Calculated properties

Within CCSD(T)//ωB97X-D3(BJ), the gas-phase electron-impact dissociative ionization e + NH2 → NH⁺ + H + 2e (remark: not checked against measurements; a ground state's spin is unsure; spin-contaminated) is found to have a thermodynamic threshold (T = 0 K) of 17.42 eV.